Simulation summary

Within GFN1-xTB (tight binding), monoclinic SnSi2Ge4C (Pm, monoclinic) is found to have a highest Gamma-point phonon wavenumber of the calculated cell of 506.0 1/cm and a ΔE_mix vs. Pm SnSi6C and Pm SnGe6C of 47.08 meV atom⁻¹.